Computed values

rev-vdW-DF2 run on NaIn2GaI4 (space group P2/m), +1.5% uniaxial strain along [001] finished: atomic volume = 38.7 Å^3/atom
PET-OMAD-S (machine-learned potential) run on ZnSiSb2 (space group I-42d) finished: atomic volume = 27.1 Å^3/atom
PET-OMat-S (machine-learned potential) run on TiMoSi3C5 (space group P3m1), +1% biaxial strain in the (0001) plane finished: atomic volume = 11.7 Å^3/atom
r2SCAN run on Pd₅SnSi (space group P4/mmm, tetragonal) finished: atomic volume = 15.7 Å^3/atom